1. a Si dangling bond (backed by three Si) near the interface of HfO2/SiO2 on Si(001), 0.6 Å into the Si from interface 4, the lower (001) face of Si against SiO2, total charge 0, reaction: Si• + H2 → Si-H + H: r2SCAN+rVV10 (remark: one path at one site in one model; the released atom ends up bonded, not free; an end point may not be fully relaxed; the same calculation in HSE06 missed its lab check) ΔE_IS vs. DB⁰ + H2(g) 0.18 eV, reaction energy for infinitely separated reactants and products 1.31 eV
2. near-interface C dangling bond with three Si back-bonds at nitrided SiO2 on polar-face 4H-SiC, 0.9 Å into the 4H-SiC from interface 2, the C face, (000-1), of 4H-SiC against nitrided SiO2, total charge 0, reaction: C• + H2 → C-H + H: LC-ωPBE (remark: one path at one site in one model; the same calculation in HSE06 missed its lab check) ΔE_IS vs. DB⁰ + H2(g) 0.64 eV, TS energy referenced to the separated reactants, neutral dangling bond and gas-phase H2 0.87 eV, final-state energy on the reaction path, measured from the unreacted neutral dangling bond and isolated H2 0.62 eV, reaction energy for infinitely separated reactants and products 0.13 eV
3. dangling bond of O3≡Ge• type near the Ge(111)/GeO2 interface, 5.9 Å into the amorphous GeO2 from interface 2, total charge 0, reaction: Ge• + H2 → Ge-H + H: LC-ωPBE (remark: one path at one site in one model; not checked against measurements) ΔE_IS vs. DB⁰ + H2(g) 0.01 eV, TS energy referenced to the separated reactants, neutral dangling bond and gas-phase H2 1.03 eV, final-state energy on the reaction path, measured from the unreacted neutral dangling bond and isolated H2 0.84 eV, reaction energy for infinitely separated reactants and products 0.77 eV
4. threefold-coordinated Si atom with one dangling bond and three Si neighbours, near the interface between Al2O3 and Si(001), 0.5 Å into the Si from interface 2, the lower (001) face of Si against Al2O3, total charge 0, reaction: Si• + H2 → Si-H + H: LC-ωPBE (remark: one path at one site in one model; the released atom ends up bonded, not free; the same calculation in HSE06 missed its lab check) ΔE_IS vs. DB⁰ + H2(g) 0.14 eV, TS energy referenced to the separated reactants, neutral dangling bond and gas-phase H2 1.10 eV, final-state energy on the reaction path, measured from the unreacted neutral dangling bond and isolated H2 0.07 eV, reaction energy for infinitely separated reactants and products 0.93 eV
5. Si₂O≡Si• defect at the SiO2/Si0.75Ge0.25(001) interface, Si0.75Ge0.25 pseudomorphic to Si, 0.7 Å into the Si0.75Ge0.25 from interface 2, total charge 0, reaction: Si• + H2 → Si-H + H: r2SCAN+rVV10 (remark: one path at one site in one model; the released atom ends up bonded, not free; the same calculation in HSE06 missed its lab check) ΔE_IS vs. DB⁰ + H2(g) 0.42 eV, TS energy referenced to the separated reactants, neutral dangling bond and gas-phase H2 0.85 eV, final-state energy on the reaction path, measured from the unreacted neutral dangling bond and isolated H2 0.38 eV, reaction energy for infinitely separated reactants and products 1.27 eV
6. N-Si2 dangling bond near the polar GaN/Si3N4 interfaces, 2.7 Å into the amorphous Si3N4 from interface 1, the Ga face, (0001), of GaN against Si3N4, total charge 0, reaction: N• + H2 → N-H + H: LC-ωPBE (remark: one path at one site in one model; the bonds that change differ from those named; the released atom ends up bonded, not free; not checked against measurements) ΔE_IS vs. DB⁰ + H2(g) 0.97 eV, TS energy referenced to the separated reactants, neutral dangling bond and gas-phase H2 1.69 eV, final-state energy on the reaction path, measured from the unreacted neutral dangling bond and isolated H2 -0.66 eV, reaction energy for infinitely separated reactants and products -0.36 eV
7. threefold-coordinated Si atom with one dangling bond and three Si neighbours, near the interface between Si2N2O and Si(001), 1.0 Å into the Si from interface 2, total charge 0, reaction: Si• + H2 → Si-H + H: RPBE (remark: one path at one site in one model; the released atom ends up bonded, not free; an end point may not be fully relaxed; the same calculation in HSE06 missed its lab check) ΔE_IS vs. DB⁰ + H2(g) 0.93 eV, TS energy referenced to the separated reactants, neutral dangling bond and gas-phase H2 1.74 eV, reaction energy for infinitely separated reactants and products 1.51 eV
8. As• defect bonded to one each of Al, Ga and In near the Al2O3/In0.5Ga0.5As(001) (As-terminated) interface, 1.1 Å into the In0.5Ga0.5As from interface 1, the upper As-terminated (001) face of In0.5Ga0.5As against Al2O3, total charge 0, reaction: As• + H2 → As-H + H: DFT-r2SCAN (remark: one path at one site in one model; the released atom ends up bonded, not free; not checked against measurements) ΔE_IS vs. DB⁰ + H2(g) 0.31 eV, TS energy referenced to the separated reactants, neutral dangling bond and gas-phase H2 1.00 eV, final-state energy on the reaction path, measured from the unreacted neutral dangling bond and isolated H2 0.00 eV, reaction energy for infinitely separated reactants and products 1.83 eV
9. threefold-coordinated Ge atom with one dangling bond and three Ge neighbours, near the interface between SiO2 and Ge(001), 0.7 Å into the Ge from interface 1, total charge 0, reaction: Ge• + H2 → Ge-H + H: LC-ωPBE (remark: one path at one site in one model; not checked against measurements) ΔE_IS vs. DB⁰ + H2(g) 0.04 eV, TS energy referenced to the separated reactants, neutral dangling bond and gas-phase H2 1.38 eV, final-state energy on the reaction path, measured from the unreacted neutral dangling bond and isolated H2 1.24 eV, reaction energy for infinitely separated reactants and products 1.19 eV
10. a Ga dangling bond (backed by three N) near the interface of SiO2 on the polar faces of Al0.25Ga0.75N, 0.6 Å into the Al0.25Ga0.75N from interface 1, the metal face, (0001), of Al0.25Ga0.75N against SiO2, total charge 0, reaction: Ga• + H2 → Ga-H + H: r2SCAN+rVV10 (remark: one path at one site in one model; the H2 is bound to the site; the released atom ends up bonded, not free; not checked against measurements) ΔE_IS vs. DB⁰ + H2(g) -0.38 eV, TS energy referenced to the separated reactants, neutral dangling bond and gas-phase H2 0.85 eV, final-state energy on the reaction path, measured from the unreacted neutral dangling bond and isolated H2 -0.21 eV, reaction energy for infinitely separated reactants and products 1.26 eV
11. a Si dangling bond (backed by one Ge, one O and one Si) near the interface of HfO2/SiO2 on Si0.5Ge0.5(001) strained to Si, 0.4 Å into the Si0.5Ge0.5 from interface 4, the lower (001) face of Si0.5Ge0.5 against SiO2, total charge 0, reaction: Si• + H2 → Si-H + H: DFT-HSE06 (remark: one path at one site in one model; the released atom ends up bonded, not free; this method missed its lab check) ΔE_IS vs. DB⁰ + H2(g) -0.11 eV, TS energy referenced to the separated reactants, neutral dangling bond and gas-phase H2 0.89 eV, reaction energy for infinitely separated reactants and products 0.89 eV
12. dangling bond of O3≡Si• type near the Si(110)/SiO2 interface, 4.3 Å into the amorphous SiO2 from interface 2, total charge 0, reaction: Si• + H2 → Si-H + H: RPBE (remark: one path at one site in one model; the reactants have a lower arrangement; the same calculation in HSE06 missed its lab check) ΔE_IS vs. DB⁰ + H2(g) 0.65 eV
13. C dangling bond (backed by three C) near the interface of SiO2 on diamond(111), 0.8 Å into the diamond from interface 2, total charge 0, reaction: C• + H2 → C-H + H: r2SCAN+rVV10 (remark: one path at one site in one model; not checked against measurements) ΔE_IS vs. DB⁰ + H2(g) 0.56 eV, TS energy referenced to the separated reactants, neutral dangling bond and gas-phase H2 0.62 eV, final-state energy on the reaction path, measured from the unreacted neutral dangling bond and isolated H2 0.36 eV, reaction energy for infinitely separated reactants and products 0.16 eV
14. Ge-centred dangling bond with Si₂Ge back-bonds near the SiO2/Si0.25Ge0.75(001) interface with Si0.25Ge0.75 at its own relaxed lattice constant, 1.4 Å into the Si0.25Ge0.75 from interface 1, total charge 0, reaction: Ge• + H2 → Ge-H + H: LC-ωPBE (remark: one path at one site in one model; the released atom ends up bonded, not free; the same calculation in HSE06 missed its lab check) ΔE_IS vs. DB⁰ + H2(g) 0.19 eV, TS energy referenced to the separated reactants, neutral dangling bond and gas-phase H2 1.48 eV, reaction energy for infinitely separated reactants and products 1.27 eV
15. a Si dangling bond (backed by two Si and one O) near the interface of HfO2 on Si(001), 0.4 Å into the Si from interface 1, the upper (001) face of Si against HfO2, total charge 0, reaction: Si• + H2 → Si-H + H: DFT-r2SCAN (remark: one path at one site in one model; the released atom ends up bonded, not free; the same calculation in HSE06 missed its lab check) ΔE_IS vs. DB⁰ + H2(g) 0.18 eV, TS energy referenced to the separated reactants, neutral dangling bond and gas-phase H2 0.89 eV, reaction energy for infinitely separated reactants and products 1.04 eV
16. an N dangling bond (backed by two Ga and one Al) near the interface of Si3N4 on the polar faces of Al0.25Ga0.75N, 0.9 Å into the Al0.25Ga0.75N from interface 2, the N face, (000-1), of Al0.25Ga0.75N against Si3N4, total charge 0, reaction: N• + H2 → N-H + H: HISS (remark: one path at one site in one model; the released atom ends up bonded, not free; an end point may not be fully relaxed; not checked against measurements) ΔE_IS vs. DB⁰ + H2(g) 0.12 eV, reaction energy for infinitely separated reactants and products -0.39 eV